Formula  Symmetry  Case  experiment  Theory  Remark  Result
monoclinic B₃PAsSb  Cm  -1.6% uniaxial strain along [100]  -  r2SCAN meta-GGA  -  min. optical phonon freq. at Γ (imag. as negative) 154.6 1/cm; average κL at 300 K 163.3 W/mK; directionally averaged lattice thermal conductivity at 300 K without isotope scattering 188.3 W/mK
orthorhombic NaIO₃  Pmn2₁  -  NaIO3 (orthorhombic, Pnma): refractive index 1.63 (at 589 nm, middle principal value)  evGW0@r2SCAN  -  E_onset (α = 10 μm⁻¹) 4.242 eV; reflectance R at λ = 589 nm 10.49 %; refractive index at a wavelength of 589 nm 1.958; 589 nm extinction coefficient 0.000; refractive index at a wavelength of 193 nm 1.972; 193 nm extinction coefficient 0.933
BaCa2PAs  P4mm  -  -  PET-MAD-S 1.6 (machine-learned potential)  -  formation energy per atom -1.23 eV/atom
orthorhombic InGa₅Sb₆  Pmm2  -  -  r2SCAN meta-GGA  -  volume per atom 29.8 Å³/atom
BaPbSe2  R-3m  -  -  GLLB-SC  -  hole effective mass mh* harmonically averaged over directions 0.443 m_e
tetragonal Y₂TeSe₃  P4̄m2  -  -  MS1  -  DOS within ~0.2 eV of EF 0.157 states/eV per atom
triclinic PdSe₂Br₆  P1̄  at 4 GPa  -  r2SCAN+D3(BJ)  -  a 3.928 Å; length of lattice vector b 7.271 Å; length of lattice vector c 8.558 Å; volumetric mass density 5.371 g/cm3; average distance from each atom to its closest neighbor 2.362 Å; smallest first-neighbour distance of palladium 2.399 Å
φ-AgIn2  I4/mcm  -3% biaxial strain in the (110) plane  -  r2SCAN meta-GGA  -  DOS within ~0.2 eV of EF 0.366 states/eV per atom; mean in-plane stress (negative in compression) -1.759 GPa
monoclinic LaGaZn  C2/m  on the lattice of LaGaAl  -  r2SCAN+D4+SOC  -  DOS within ~0.2 eV of EF 0.602 states/eV per atom
LaLu3S4F4  Imm2  -  -  r2SCAN meta-GGA  -  volume per atom 16.9 Å³/atom
tetragonal BaSrCu₂  P4/mmm  -  -  DFT (PBEsol)  -  elastic stiffness coefficient c13 21.14 GPa; elastic stiffness coefficient c33 50.72 GPa; elastic stiffness coefficient c44 16.10 GPa; Drude plasma energy ħω_p averaged over directions 4.499 eV; free-carrier plasma energy in the ab plane 4.530 eV; ωp ∥ c 4.436 eV
rhombohedral NaIrSe₂  R3m  -  -  DFT (PBEsol)  -  min. optical phonon freq. at Γ (imag. as negative) 103.6 1/cm
tetragonal Ru₂Ga₃  I4/mmm  -  -  r2SCAN+SOC  doubtful  DOS within ~0.2 eV of EF 0.341 states/eV per atom
hexagonal LaFI₂  P6₃/mmc  -  -  PET-MAD-S 1.6+D3(BJ) (machine-learned potential)  -  elastic stiffness coefficient c44 6.64 GPa; νH 0.289
tetragonal LuCo₂Ge₂  I4/mmm  +1.5% uniaxial strain along [001]  -  MACE-MPA-0 (machine-learned potential)  -  strain-induced change in total energy 1.292 meV/atom; axial stress under uniaxial loading (tensile positive) 1.741 GPa
orthorhombic ScNbO₄  Cmc2₁  -  -  DFT (PBEsol)  -  formation energy per atom -3.03 eV/atom